Calculated properties

In4GaP4As in I-4m2, neutral In vacancy (next to 4 P), 30-atom cell, from the pure elements | DFT-PBEsol (remark: doubtful) | E_f: 4.23 eV
Sc4Ga3Ge in Pmm2, neutral Sc vacancy (next to 5 Ga and 2 Ge), 32-atom cell, from the pure elements | DFT-PBEsol | E_f: 3.12 eV
Pt2Sn3S8Se2 in P3m1, no. 156, neutral S-site vacancy (site 3 of 8), 60-atom host supercell, chemical potentials taken from the elemental phases | rev-vdW-DF2 (remark: doubtful: it includes the strain energy of another functional's geometry) | E_f: 1.75 eV
Pt9Sc2Y in P4/mmm, no. 123, neutral Pt-site vacancy (site 4 of 4), 24-atom host supercell, chemical potentials taken from the elemental phases | DFT-HSE06 (remark: doubtful: it includes the strain energy of another functional's geometry) | E_f: 1.79 eV
Lu2Si2O7 in P2_1/c, no. 14, neutral Si-site vacancy, 44-atom host supercell, chemical potentials taken from the elemental phases | DFT-HSE06 | E_f: 15.80 eV
Mg4SrGe3 in P4/mmm, no. 123, neutral Ge-site vacancy (8-fold site), 32-atom host supercell, chemical potentials taken from the elemental phases | rVV10 (remark: doubtful: it includes the strain energy of another functional's geometry) | E_f: 1.86 eV
Al3IrHf2 in R-3m, no. 166, neutral Ir-site vacancy, 24-atom host supercell, chemical potentials taken from the elemental phases | SCAN (remark: doubtful: it includes the strain energy of another functional's geometry) | E_f: 4.13 eV
Ti2Mo6CN3 in C2, neutral N vacancy (next to 6 Mo), 36-atom cell, from the pure elements | DFT-PBEsol | E_f: 1.90 eV
Ti2ZrScP2 in I4mm, no. 107, neutral P-site vacancy (next to 4 Sc, 4 Ti and 1 Zr), 30-atom host supercell, chemical potentials taken from the elemental phases | DFT-HSE06 (remark: doubtful: it includes the strain energy of another functional's geometry) | E_f: 5.13 eV
Sc6BiO12 in R-3, neutral Bi interstitial, 38-atom cell, from the pure elements | rMS-RPBEl (remark: doubtful: it includes the strain energy of another functional's geometry) | E_f: 1.62 eV
GaFeCr2N in P4/mmm, no. 123, neutral Cr-on-Fe antisite defect, 30-atom host supercell, chemical potentials taken from the elemental phases | DFT-HSE06 (remark: doubtful: it includes the strain energy of another functional's geometry) | E_f: -0.37 eV
MnRbO6I in P312, no. 149, neutral interstitial H, 27-atom host supercell, chemical potentials taken from the elemental phases | LAK (remark: doubtful: it includes the strain energy of another functional's geometry) | E_f: 0.14 eV